First-principles data

HSE06 ΔSCF on r²SCAN+rVV10 geometries run on α-cristobalite SiO2(101) surface with 4.9 single silanol groups per nm², V atom (in Cl3V; bonded to 3 Cl, and to 2 O of the surface) of the adsorbed product of the step O-H* + VCl4 → O-VCl3* + HCl, coverage = 0.61/nm2 (remark: its lab check passed, but had no case like this; its calibration, in a metal, may not carry over; the product may have lower forms; less sure, as electrons probably drifted into a level that the hole pulls down; about the mean of a spin-split line; less sure for a transition metal in a compound) finished: V 2p3/2 core ionization energy (relative to the vacuum level of the surface with no adsorbate, calibrated using one experimental peak) = 522.55 eV
r²SCAN+rVV10 run on HfO2 (polar orthorhombic Pca2₁) doped with Mg on 3.12% of the cation sublattice and charge-balanced by vacancies on 1.56% of O sites, biaxially strained (+2%) (001) film, single Hf31MgO63 SQS, coherent polarization reversal, O-crossing path through Pbcm (cation planes traversed) (remark: this method missed its lab check; real films switch at far lower fields) finished: intrinsic E_c from the steepest slope of the path (forward) = 16.8 MV/cm, intrinsic E_c from the steepest slope of the path (backward) = 16.8 MV/cm